Computed values

r²SCANh predicts that Ga₁₉SbAs₂₀ [#82] has a calculated energy band gap of 0.58 eV. r²SCAN, with faces that a learned potential relaxed and DFT didn't gives brookite titanium(IV) oxide [#61] (face: (0 0 1)) an E_form of a 5 nm particle from MLFF-relaxed slabs not re-relaxed in DFT of -3.222 eV per atom. DFT-r2SCAN predicts that ScRh2Sn [I4/mmm] has a total magnetic moment per atom of 0.00 μB per atom. DFT-r2SCAN predicts that Ta₁₉Nb₄TlBi [#99] has a calculated density of 14.76 g/cm³, an energy above the convex hull of competing phases of 43 meV atom⁻¹, an E_coh of 7.23 eV per atom and a D(E_F) of 1.15 per eV per atom. DFT-r2SCAN predicts that Al2HfO5 [Cmcm] has a volume of 11.0 Å³ per atom. HSEsol gives AgMg₇Hg₂₃BS₃₂ [#8] a total magnetic moment per atom of 0.00 μB per atom. r²SCAN+rVV10 gives the (100) facet of Ag₂PbMgS₄ [#82] an ionization potential (IP) of 5.55 eV. DFT-r2SCAN predicts that the (111) facet of Ho₃Pt₂ [#127] has a workfunction of 3.53 eV. DFT-r2SCAN predicts that Ir2GeSi [Pmn21] has a calculated density of 13.51 g/cm³, an energy above the convex hull of competing phases of 34 meV atom⁻¹, an E_coh of 6.22 eV per atom and a D(E_F) of 0.50 per eV per atom. r²SCAN+rVV10 predicts that the (110) surface of RbAgZrTeSe2 [Cmcm] has a surface formation energy of 0.47 J m⁻². r²SCAN+rVV10 predicts that BaLa₂SnOS [#129] has an incompressibility of 60 GPa. DFT-r2SCAN gives Sr₄NiPd₃B₄N₄ [#6] a total magnetic moment per atom of 0.00 μB per atom. HSE06+D3 gives LuYO₃ [#148] a volume of 13.8 Å³ per atom. a hydrogen-like model (on r²SCAN+rVV10's band mass) gives interstitial hydrogen in germanium(II) sulfide (GeS) [#40] (remark: a hydrogen-like estimate) a donor ionization energy of 0.01 eV and a min(E_T − E_V, E_C − E_T) for the deepest defect level of 0.01 eV. an independent-particle absorption spectrum (r²SCAN+rVV10, shifted to HSE06's gap) predicts that SrPbTe2 [I41/amd] (gap: HSE06, wavelength: 589, thickness: 500) has a calculated offset of the absorption edge above E_g of 0.03 eV, a refractive index at 589 nm of 5.23 and a birefringence at 589 nm of 2.312. r²SCANh predicts that CuZn7Al7GeP8S8 [R3m] has a volume of 19.8 Å³ per atom.